First-principles data

When a surface W atom (bonded to O and 10 W, and to Cl of the adsorbate; 1.1 Å below the adsorbate-free surface's top heavy atom; one of 4 alike) beside the adsorbed product of the step TiCl4 → TiCl3* + Cl* on (110) surface of tungsten with a 2×1 superstructure of oxygen in threefold hollows at half-monolayer coverage (coverage 0.88 per nm²) is calculated with r2SCAN+rVV10 (remark: the product may have lower forms), the tungsten–oxygen bond length is 2.54 Å, the minimum W–W bond length is 2.58 Å, the upper end of the W–W bond-length range is 3.30 Å and the surface–adsorbate W–Cl bond length is 2.52 Å.